Computed values

MnZnP2O7 (C2) | HSE | magnetic moment per atom: 0.45 μB per atom
cubic ScMnRhPt (F-43m, No. 216) | r²SCAN | enthalpy of formation: -0.93 eV/atom
NaGeP (P3m1) | r²SCAN | V/N: 21.6 A^3/atom
orthorhombic BaCaHgF6 (Imm2, No. 44) | r²SCAN | enthalpy of formation: -3.30 eV/atom
AuCd5 (P-62m) | HISS | electronic density of states near the Fermi level (within about 0.2 eV): 0.179 states/eV per atom
Ge2S3 (C2/m) | DFT-LDA (remark: without LO-TO splitting) | top zone-centre optical mode: 353 1/cm
trigonal KSnAs (P3m1, No. 156) | PET-MAD-S 1.6 (machine-learned potential) | enthalpy of formation: -0.49 eV/atom
hexagonal Hf2AlO (P63/mmc, No. 194), same cell size and shape as Ti2AlO | HSE12 | calculated band gap: 0.00 eV
rhombohedral NiSiO3 (nickel metasilicate) (R-3, No. 148), same cell size and shape as NiGeO3 | HSEsol | maximum atom-resolved spin moment: 1.747 μ_B
rhombohedral ordered Sn0.25Ge0.75S0.5Se0.5 (R3m, No. 160), at p = 3 GPa | HSE | V/N: 21.6 A^3/atom
Ba2SrCl6 (P-62m), +1.5% shear strain between [1-100] and [0001] | r²SCAN | total (electronic + ionic) dielectric constant: 9.6
Fe3Ni5 (P2/m) | EAM (force field) | bulk elastic modulus: 149 GPa
VWMoSi6 (Fmm2) | PBEsol+DMFT | largest screened d-shell local moment in the paramagnetic phase: 0.223 μ_B | maximum instantaneous local moment of a d shell: 1.805 μ_B | quasiparticle mass enhancement factor m*/m_b: 1.152
orthorhombic ordered In0.2Al0.8N (Imm2, No. 44) | GGA-PBEsol (remark: without LO-TO splitting) | top zone-centre optical mode: 765 1/cm
hexagonal Ti3Pd3GeSi2 (P-62m, No. 189) | optB86b-vdW | electronic density of states near the Fermi level (within about 0.2 eV): 0.570 states/eV per atom
RbInS2 (I-4m2) | PET-OMAD-S (machine-learned potential) | bulk elastic modulus: 34 GPa